Crystal & Space group & Theory & N(EF) [per eV per atom] \\
\hline
Os₆La₄O₁₉ & I23 & r²SCAN & 0.030 \\